DFT results

At the optB88-vdW level, La3RuSb in Pm-3m shows a density of states within about 0.2 eV of the Fermi energy of 0.920 states/eV per atom.

According to r2SCAN meta-GGA, tetragonal AgAuCu2 in P4/mmm has a density of states within about 0.2 eV of the Fermi energy of 0.254 states/eV per atom, an average band velocity magnitude at E_F of 9.332 10⁵ m/s, a direction-averaged Drude plasma frequency of 8.151 eV, an in-plane Drude plasma frequency of 8.152 eV, an unscreened plasma frequency along c of 8.149 eV and a directionally averaged resistivity–mean free path product of 8.884 10⁻¹⁶ Ω m².

According to r2SCAN meta-GGA, tetragonal CuInY in I4mm has a density of states within about 0.2 eV of the Fermi energy of 0.565 states/eV per atom, an average band velocity magnitude at E_F of 5.349 10⁵ m/s, a direction-averaged Drude plasma frequency of 5.151 eV, an in-plane Drude plasma frequency of 5.346 eV, an unscreened plasma frequency along c of 4.736 eV and a directionally averaged resistivity–mean free path product of 13.17 10⁻¹⁶ Ω m².

According to DFT-LDA, tetragonal Ge2Ru3Ta in P4/mmm ([001] axis strained uniaxially by -0.8%) has a density of states within about 0.2 eV of the Fermi energy of 0.558 states/eV per atom.

According to HSEsol, orthorhombic ordered W0.5Mo0.5Ru in Pmmm has a density of states within about 0.2 eV of the Fermi energy of 0.728 states/eV per atom and an average band velocity magnitude at E_F of 7.009 10⁵ m/s.

According to HSE06 hybrid DFT, HfScInAl in I4/mmm has a density of states within about 0.2 eV of the Fermi energy of 0.693 states/eV per atom, a shear modulus (VRH average) of 46.23 GPa, a Hill Young's modulus E_H of 118.6 GPa, an elastic constant C11 of 157.2 GPa, an elastic constant C12 of 39.49 GPa and an elastic constant C13 of 71.10 GPa.

At the DFT (PBEsol) level, SrAg2PbS4 in I-42m (-1.5% uniaxial strain along [100]) shows a density of states within about 0.2 eV of the Fermi energy of 0.519 states/eV per atom, a strain-induced change in total energy of 1.204 meV per atom and a uniaxial stress σ (positive in tension) of -1.159 GPa.

At the MN15-L level, orthorhombic AlAuCu2 in Pmmm shows a density of states within about 0.2 eV of the Fermi energy of 0.295 states/eV per atom and an average band velocity magnitude at E_F of 9.888 10⁵ m/s.

According to MS-B86bl, YHfZn2 in P4/mmm has a density of states within about 0.2 eV of the Fermi energy of 0.700 states/eV per atom and an average band velocity magnitude at E_F of 2.586 10⁵ m/s.

At the r2SCAN meta-GGA level, Sc2HfAlN in P4/mmm (on the lattice of Sc2TiAlN) shows a density of states within about 0.2 eV of the Fermi energy of 0.496 states/eV per atom, a direction-averaged Drude plasma frequency of 4.299 eV, an in-plane Drude plasma frequency of 4.450 eV, an unscreened plasma frequency along c of 3.978 eV, a directionally averaged resistivity–mean free path product of 12.83 10⁻¹⁶ Ω m² and an ab-plane ρ × λ of 12.09 10⁻¹⁶ Ω m².

According to vdW-DF3-opt2, trigonal C2Ta3 in P-3m1 has a density of states within about 0.2 eV of the Fermi energy of 0.558 states/eV per atom.

According to r2SCAN+SOC, trigonal Au2Co2Mo in P-3m1 has a density of states within about 0.2 eV of the Fermi energy of 0.823 states/eV per atom, a maximum site-projected spin moment of 1.824 μ_B and a largest single-atom μ_orb (magnitude) of 0.084 μ_B.